Simulation summary

crystal; symmetry; functional; remark; net spin moment [μB/atom]
Ag₂TeO₃; P2₁/c, no. 14; HSE06; -; 0.00
AgZn₃; P-6m2, no. 187; r2SCAN; -; 0.00
MgGa2S4; C2/c; r2SCAN; -; 0.00
Nb3Mo3AlSn; R3; r2SCAN; -; 0.00
1T-GeI₂; -; rev-vdW-DF2; -; 0.00
hexagonal Ta₂N; P-31m, no. 162; r2SCAN; -; 0.00
Cu₃AsSe₂S₂; Pmn2₁, no. 31; r2SCAN; -; 0.00
Ag2MgSnS4; P-42m; r2SCAN; -; 0.00
SnTe₅; C2, no. 5; r2SCAN+rVV10; -; 0.00
GeSb₃Se₆; R3, no. 146; r2SCAN+rVV10; -; 0.00
SrRhGe₂; Cmcm, no. 63; r2SCAN; -; 0.00
Sr2NiSi3; P-62m; r2SCAN; -; 0.00
ZrOsSi; Pnma; r2SCAN; -; 0.00
NaAu₄In₂; I4/mcm, no. 140; r2SCAN; -; 0.00
Tl2Ni3F8; C2/m; r2SCAN+U; the magnetic order is undecided; 0.46
PbHf(BO₃)₂; R-3, no. 148; r2SCAN; -; 0.00